Within PBEsol on HSE06 geometries, the (H<sub>i</sub> + Ge<sub>Si</sub>) complex in c-silicon (charge 0, spin 1/2, about C3v symmetry, nucleus: Ge with 1 H at 1.71 Å and 3 Si at 2.36 Å, part of the defect and with the most spin) (remark: this charge is never the stable one; probably depends on the cell's size) is found to have a spin density integrated over the atom's Voronoi cell of 0.115 electrons.
Cr<sub>Si</sub> in 4H-silicon carbide (4H polytype, charge -1, spin 3/2, on the quasi-cubic site of Si, about Cs symmetry, nucleus: Cr with 4 C at 2.00 to 2.03 Å, part of the defect and with the most spin) was studied in PBEsol on HSE06 geometries, where its spin density integrated over the atom's Voronoi cell equals 2.529 electrons.
Within PBEsol on HSE06 geometries, C<sub>O</sub> in baddeleyite-type hafnium oxide (charge -1, spin 1/2, on the O site with 4 Hf at a mean 2.20 Å, about C1 symmetry, nucleus: Hf with 6 O at 2.04 to 2.27 Å and 1 C at 2.27 Å, 2.27 Å from the atom with the most spin) (remark: this charge is never the stable one) is found to have a spin density integrated over the atom's Voronoi cell of 0.083 electrons.